tetragonal FeNiPdPt in I-4m2 | DFT-r2SCAN | logarithmic derivative of the magnetic moment with respect to volume: 0.47 | bulk modulus (K): 207 GPa